Computed values

r²SCAN run on Mg2C (Fm-3m), Nb substituting for Mg, 1 in 32 (remark: doubtful: the moment doesn't fit the electron count, so bands are partly filled on this k-mesh) finished: total spin magnetic moment of the cell = 2.778 μ_B, largest local spin magnetic moment μ_spin = 0.966 μ_B